Calculated properties

TiTaCo₆ (space group Fm3̄m, cubic), double counting: fixed, bands: r2scan, kelvin: 600 | r2SCAN+DMFT at 600 K with a fixed double counting | relative DMFT spectral weight of the magnetic ions at the poorer gap edge (taken as 0 for no gap or a gap set by a wide band) 0.00 %
Fe₅Co₂ (space group R3̄m, rhombohedral) | r2SCAN+DMFT at 600 K with a fixed double counting | relative DMFT spectral weight of the magnetic ions at the poorer gap edge (taken as 0 for no gap or a gap set by a wide band) 0.00 % | average long-lived magnetic moment of the Fe atoms from DMFT 2.00 μB
LaCr2Si2 (space group I4/mmm), double counting: fixed, bands: r2scan, kelvin: 600 | r2SCAN+DMFT at 600 K with a fixed double counting | relative DMFT spectral weight of the magnetic ions at the poorer gap edge (taken as 0 for no gap or a gap set by a wide band) 0.00 %
V₅Al₂C₃ (space group R3̄m, rhombohedral) | r2SCAN+DMFT at 600 K with a fixed double counting | relative DMFT spectral weight of the magnetic ions at the poorer gap edge (taken as 0 for no gap or a gap set by a wide band) 0.00 %
FeCuAlGe (space group F4̄3m, cubic), double counting: fixed, bands: pbesol, kelvin: 600 | PBEsol+DMFT at 600 K with a fixed double counting | relative DMFT spectral weight of the magnetic ions at the poorer gap edge (taken as 0 for no gap or a gap set by a wide band) 0.00 %
Fe₄In₄Th₈As₃PO₂₀ (space group P4mm, tetragonal), double counting: following, bands: r2scan, kelvin: 600 | r2SCAN+DMFT at 600 K | relative DMFT spectral weight of the magnetic ions at the poorer gap edge (taken as 0 for no gap or a gap set by a wide band) 0.00 %
Mg2MnH6 (space group Fm-3m), double counting: fixed, bands: r2scan, kelvin: 600 | r2SCAN+DMFT at 600 K with a fixed double counting | relative DMFT spectral weight of the magnetic ions at the poorer gap edge (taken as 0 for no gap or a gap set by a wide band) 0.00 %
TiVN₂ (space group I4₁/amd, tetragonal), double counting: following, kelvin: 600 | PBEsol+DMFT at 600 K | relative DMFT spectral weight of the magnetic ions at the poorer gap edge (taken as 0 for no gap or a gap set by a wide band) 0.00 %